Computed values

crystal; symmetry; case; theory; result
Ag2AuAl; P4/mmm; -; PET-OMAD-S (machine-learned potential); "VRH shear modulus G 30.48 GPa; E_VRH 84.29 GPa; elastic tensor component C11 175.3 GPa; elastic tensor component C12 85.47 GPa; elastic tensor component C13 104.7 GPa; elastic tensor component C33 139.7 GPa"
orthorhombic ZnAl5Rh2Y6Ge4; Amm2, #38; -; SevenNet-l3i5 (machine-learned potential); "VRH shear modulus G 38.46 GPa; E_VRH 101.4 GPa; Poisson's ratio (Voigt–Reuss–Hill average) 0.319; polycrystalline longitudinal elastic wave velocity v_l 5.008 km/s; transverse elastic wave velocity in the polycrystal 2.584 km/s; Debye temperature from elastic constants 318.9 K"
tetragonal CuMg4O5; I4/m, #87; -; MACE-MPA-0 (machine-learned potential); "VRH shear modulus G 80.06 GPa; E_VRH 205.1 GPa; elastic tensor component C11 241.7 GPa; elastic tensor component C12 113.6 GPa; elastic tensor component C13 111.3 GPa; elastic tensor component C33 248.2 GPa"
InAsS3Se; P1; on the lattice of InPS3Se; GGA-PBEsol; "VRH shear modulus G 10.83 GPa; E_VRH 28.38 GPa; Poisson's ratio (Voigt–Reuss–Hill average) 0.309; polycrystalline longitudinal elastic wave velocity v_l 3.102 km/s; transverse elastic wave velocity in the polycrystal 1.629 km/s"
B1 CsH; -; -; PBEsol+D3(BJ); "VRH shear modulus G 8.30 GPa; E_VRH 20.11 GPa; elastic tensor component C11 33.62 GPa; elastic tensor component C12 0.58 GPa; elastic tensor component C44 5.04 GPa"
rhombohedral FeTi3Hf2; R-3m, #166; -; MACE-MPA-0 (machine-learned potential); "VRH shear modulus G 51.12 GPa; E_VRH 136.4 GPa; elastic tensor component C11 200.2 GPa; elastic tensor component C12 84.73 GPa; elastic tensor component C13 114.5 GPa; elastic tensor component C33 216.7 GPa"
LiVTe2; P63/mmc; on the lattice of LiNbTe2; r²SCAN; "VRH shear modulus G 28.85 GPa; E_VRH 69.95 GPa; elastic tensor component C11 92.22 GPa; elastic tensor component C12 24.11 GPa; elastic tensor component C13 18.19 GPa"
tetragonal Al2Au2Y; I4/mmm, #139; -; PET-MAD-S 1.6 (machine-learned potential); "VRH shear modulus G 29.35 GPa; E_VRH 80.65 GPa; elastic tensor component C11 138.7 GPa; elastic tensor component C12 72.26 GPa; elastic tensor component C13 102.2 GPa; elastic tensor component C33 140.7 GPa"
monoclinic GaAlAg2Te4; Pc, #7; -; PET-OMat-S (machine-learned potential); "VRH shear modulus G 16.02 GPa; E_VRH 42.54 GPa; Poisson's ratio (Voigt–Reuss–Hill average) 0.328; polycrystalline longitudinal elastic wave velocity v_l 3.400 km/s; transverse elastic wave velocity in the polycrystal 1.721 km/s; Debye temperature from elastic constants 181.7 K"
tetragonal VPbNO2; P4/mmm, #123; -; CHGNet 0.3.0 (machine-learned potential); "VRH shear modulus G 70.96 GPa; E_VRH 185.9 GPa; elastic tensor component C11 229.3 GPa; elastic tensor component C12 119.5 GPa; elastic tensor component C13 103.3 GPa; elastic tensor component C33 386.4 GPa"
Ba3SSe2; Immm; -; PET-OMAD-S (machine-learned potential); "VRH shear modulus G 21.50 GPa; E_VRH 54.62 GPa; Poisson's ratio (Voigt–Reuss–Hill average) 0.270; polycrystalline longitudinal elastic wave velocity v_l 3.741 km/s; transverse elastic wave velocity in the polycrystal 2.100 km/s; Debye temperature from elastic constants 214.4 K"
rhombohedral CrV2TaN4; R3m, #160; -; PET-OMat-S (machine-learned potential); "VRH shear modulus G 110.4 GPa; E_VRH 290.1 GPa; elastic tensor component C11 406.7 GPa; elastic tensor component C12 208.1 GPa; elastic tensor component C13 192.9 GPa; elastic tensor component C33 349.2 GPa"
KBrF6; R-3m; -; AM05; "VRH shear modulus G 5.86 GPa; E_VRH 15.80 GPa; elastic tensor component C11 26.85 GPa; elastic tensor component C12 16.82 GPa; elastic tensor component C13 8.73 GPa"
monoclinic Sn3In3Pd4; Pm, #6; -; PET-OMat-S (machine-learned potential); "VRH shear modulus G 22.15 GPa; E_VRH 60.70 GPa; ω_max(Γ) of the simulation cell 173.8 1/cm; energy relative to the P2/c ordering -5.068 meV/atom; Poisson's ratio (Voigt–Reuss–Hill average) 0.370; polycrystalline longitudinal elastic wave velocity v_l 3.489 km/s"
tetragonal SnHgRb2Se4; I-42m, #121; -; SevenNet-l3i5 (machine-learned potential); "VRH shear modulus G 5.67 GPa; E_VRH 15.15 GPa; elastic tensor component C11 24.38 GPa; elastic tensor component C12 11.08 GPa; elastic tensor component C13 6.17 GPa; elastic tensor component C33 46.36 GPa"
tetragonal GaRu3Cr2; P4/mmm, #123; -; SevenNet-0 (machine-learned potential); "VRH shear modulus G 50.41 GPa; E_VRH 141.5 GPa; elastic tensor component C11 298.3 GPa; elastic tensor component C12 206.0 GPa; elastic tensor component C13 216.8 GPa; elastic tensor component C33 338.8 GPa"
Rb2NaBi; P63/mmc; -; DFT-LDA; "VRH shear modulus G 8.92 GPa; E_VRH 22.63 GPa; elastic tensor component C11 30.36 GPa; elastic tensor component C12 11.05 GPa; elastic tensor component C13 9.12 GPa; elastic tensor component C33 27.51 GPa"
tetragonal Zn4CsSb2As; P4/mmm, #123; -; PET-OMat-S (machine-learned potential); "VRH shear modulus G 11.60 GPa; E_VRH 30.06 GPa; elastic tensor component C11 54.15 GPa; elastic tensor component C12 22.74 GPa; elastic tensor component C13 15.00 GPa; elastic tensor component C33 26.14 GPa"
monoclinic Cd5MgSe3Te3; Pm, #6; -; SevenNet-0 (machine-learned potential); "VRH shear modulus G 11.01 GPa; E_VRH 30.05 GPa; Poisson's ratio (Voigt–Reuss–Hill average) 0.365; polycrystalline longitudinal elastic wave velocity v_l 3.179 km/s; transverse elastic wave velocity in the polycrystal 1.464 km/s; Debye temperature from elastic constants 153.9 K"
rhombohedral AgMgCl3; R-3, #148; -; PET-OMAD-S (machine-learned potential); "VRH shear modulus G 7.96 GPa; E_VRH 22.51 GPa; elastic tensor component C11 66.48 GPa; elastic tensor component C12 39.75 GPa; elastic tensor component C13 34.47 GPa; elastic tensor component C33 51.82 GPa"
NbWIrCu; Pmm2; -; PET-OMat-S (machine-learned potential); "VRH shear modulus G 87.24 GPa; E_VRH 232.8 GPa; Poisson's ratio (Voigt–Reuss–Hill average) 0.334; polycrystalline longitudinal elastic wave velocity v_l 4.904 km/s; transverse elastic wave velocity in the polycrystal 2.447 km/s; Debye temperature from elastic constants 330.2 K"
tetragonal Ni3FeTi4; P4/mmm, #123; -; SevenNet-0 (machine-learned potential); "VRH shear modulus G 28.34 GPa; E_VRH 80.81 GPa; elastic tensor component C11 216.9 GPa; elastic tensor component C12 166.9 GPa; elastic tensor component C13 165.3 GPa; elastic tensor component C33 209.2 GPa"
tetragonal RhIrBaP2; I-4m2, #119; -; PET-OMat-S (machine-learned potential); "VRH shear modulus G 43.23 GPa; E_VRH 111.2 GPa; elastic tensor component C11 183.2 GPa; elastic tensor component C12 70.83 GPa; elastic tensor component C13 50.62 GPa; elastic tensor component C33 106.3 GPa"
hexagonal BaKAs; P-62m, #189; -; PET-OMat-S (machine-learned potential); "VRH shear modulus G 12.35 GPa; E_VRH 31.65 GPa; elastic tensor component C11 38.52 GPa; elastic tensor component C12 19.79 GPa; elastic tensor component C13 13.09 GPa; elastic tensor component C33 47.79 GPa"
monoclinic Ti5Hf3C4S2O2; Pm, #6; -; MACE-MPA-0 (machine-learned potential); "VRH shear modulus G 110.3 GPa; E_VRH 275.9 GPa; Poisson's ratio (Voigt–Reuss–Hill average) 0.251; polycrystalline longitudinal elastic wave velocity v_l 6.545 km/s; transverse elastic wave velocity in the polycrystal 3.775 km/s; Debye temperature from elastic constants 540.2 K"
Au3NbS3Se; R3m; -; PET-OMat-S (machine-learned potential); "VRH shear modulus G 15.85 GPa; E_VRH 41.18 GPa; elastic tensor component C11 53.47 GPa; elastic tensor component C12 22.19 GPa; elastic tensor component C13 25.96 GPa; elastic tensor component C33 52.09 GPa"
monoclinic PbAlPd2; P21/c, #14; -; PET-MAD-S 1.6 (machine-learned potential); "VRH shear modulus G 31.80 GPa; E_VRH 86.04 GPa; Poisson's ratio (Voigt–Reuss–Hill average) 0.353; polycrystalline longitudinal elastic wave velocity v_l 3.725 km/s; transverse elastic wave velocity in the polycrystal 1.775 km/s; Debye temperature from elastic constants 225.2 K"
trigonal SrBaS2O8; P-3m1, #164; -; DFT-LDA; "VRH shear modulus G 25.89 GPa; E_VRH 69.40 GPa; elastic tensor component C11 106.3 GPa; elastic tensor component C12 57.83 GPa; elastic tensor component C13 53.73 GPa"
orthorhombic PbSc2Sb; Cmcm, #63; -; MACE-MPA-0 (machine-learned potential); "VRH shear modulus G 28.10 GPa; E_VRH 72.77 GPa; Poisson's ratio (Voigt–Reuss–Hill average) 0.295; polycrystalline longitudinal elastic wave velocity v_l 3.768 km/s; transverse elastic wave velocity in the polycrystal 2.033 km/s; Debye temperature from elastic constants 229.3 K"
trigonal MgCd2SSe2; P-3m1, #164; -; GGA-PBEsol; "VRH shear modulus G 37.34 GPa; E_VRH 95.67 GPa; elastic tensor component C11 122.6 GPa; elastic tensor component C12 46.36 GPa; elastic tensor component C13 49.87 GPa"
cubic Ni7Mo; Fm-3m, #225; -; EAM (force field); "VRH shear modulus G 69.88 GPa; E_VRH 183.9 GPa; elastic tensor component C11 205.8 GPa; elastic tensor component C12 147.2 GPa; elastic tensor component C44 123.3 GPa; Poisson's ratio (Voigt–Reuss–Hill average) 0.316"
tetragonal Ga3Ni2Co; P4/mmm, #123; -; SevenNet-0 (machine-learned potential); "VRH shear modulus G 29.71 GPa; E_VRH 83.87 GPa; elastic tensor component C11 167.4 GPa; elastic tensor component C12 153.6 GPa; elastic tensor component C13 150.4 GPa; elastic tensor component C33 177.7 GPa"